Formula; Space group; Theory; Result
Mn3FeAs4; P2/m, No. 10; r²SCAN; bulk modulus 82 GPa
BaCu4Al8; I4/mmm, No. 139; r²SCAN; "real part of the dielectric function at 633 nm -5.2; imaginary part of the dielectric function at 633 nm 36"
Ba6RhIn2; P21/c; r²SCAN; D(EF) 0.46 per eV per atom
EuPd2Ge; Pnma; r²SCAN; "n(Eu 5d) per atom summed over filled states 1.6; occupied Eu 5d band center relative to the Fermi level -2.97 eV; n(Eu 4f) per atom summed over filled states 6.8; occupied Eu 4f band center relative to the Fermi level -0.26 eV; n(Pd 4d) per atom summed over filled states 9.3; occupied Pd 4d band center relative to the Fermi level -3.12 eV"